DFT results

* Ba5SrSO5 (Cm): r²SCAN+D3(BJ)-ATM effective mass of electrons 0.54 m_e
* CsRbPdS2 (Imm2): mTASK effective mass of electrons 1.39 m_e
* BaAg2GeSeS3 (Cm): r2SCAN effective mass of electrons 0.21 m_e
* Ba2Zr3O8 (C2/m): r2SCAN effective mass of electrons 1.37 m_e
* Cu2SnBr6 (R-3): r²SCAN+D3(BJ) effective mass of electrons 0.23 m_e
* K2NaIrH6 (Fm-3m): r2SCAN effective mass of electrons 0.49 m_e
* Au2AlGaS4 (I222): revTPSS effective mass of electrons 0.34 m_e
* LiTlCl4 (C2/m), 2D slab, 1 layer: r²SCAN+D3(BJ) effective mass of electrons 0.63 m_e
* Cs2CaCd2S4 (C2/m): LDA effective mass of electrons 0.25 m_e
* RbAg3Se2 (P-3m1): SG4 effective mass of electrons 0.35 m_e
* Rb4NaAgLi2Te4 (I-42m): MGGAC effective mass of electrons 0.30 m_e
* Ag2VPO6 (C2/m): r2SCAN (remark: doubtful) effective mass of electrons 3.59 m_e